First-principles data

Calculations on NaMnP (P4/nmm) with DFT (r2SCAN) yield an average on-site IFC (Na) of 35 N/m, an average on-site IFC (Mn) of 125 N/m and an average on-site IFC (P) of 118 N/m.

With DFT (r2SCAN), we obtain for LiNdGeO4 (Pbcn) an average on-site IFC (Li) of 71 N/m, an average on-site IFC (Nd) of 229 N/m, an average on-site IFC (Ge) of 558 N/m and an average on-site IFC (O) of 225 N/m.

Calculations on gamma-P3N5 (No. 44) with DFT (r2SCAN) yield an average on-site IFC (P) of 694 N/m and an average on-site IFC (N) of 494 N/m.

Calculations on TaPd (No. 129) with DFT (r2SCAN) yield an average on-site IFC (Ta) of 206 N/m and an average on-site IFC (Pd) of 138 N/m.

Calculations on CoCr2SeS3 (No. 44) with DFT (r2SCAN) yield an average on-site IFC (Co) of 136 N/m, an average on-site IFC (Cr) of 185 N/m, an average on-site IFC (Se) of 158 N/m and an average on-site IFC (S) of 150 N/m.

Calculations on zinc-blende AlAs (F-43m) with DFT (r2SCAN) yield an average on-site IFC (Al) of 161 N/m and an average on-site IFC (As) of 177 N/m.

Calculations on Sc3Ga5O12 (Ia-3d) with DFT (r2SCAN) yield an average on-site IFC (Sc) of 165 N/m, an average on-site IFC (Ga) of 364 N/m and an average on-site IFC (O) of 237 N/m.

Calculations on Pt(NO3)2 (No. 14) with r²SCAN+rVV10 yield an average on-site IFC (Pt) of 444 N/m, an average on-site IFC (N) of 891 N/m and an average on-site IFC (O) of 408 N/m.

With DFT (r2SCAN), we obtain for B2 YZn an average on-site IFC (Y) of 82 N/m and an average on-site IFC (Zn) of 48 N/m.

Calculations on h-BN with r²SCAN+rVV10 yield an average on-site IFC (B) of 634 N/m and an average on-site IFC (N) of 657 N/m.

With DFT (r2SCAN), we obtain for scheelite-type YAsO4 an average on-site IFC (Y) of 216 N/m, an average on-site IFC (As) of 748 N/m and an average on-site IFC (O) of 266 N/m.

Calculations on Sr3AgBiO6 (No. 167) with DFT (r2SCAN) yield an average on-site IFC (Ag) of 63 N/m, an average on-site IFC (Sr) of 106 N/m, an average on-site IFC (Bi) of 484 N/m and an average on-site IFC (O) of 130 N/m.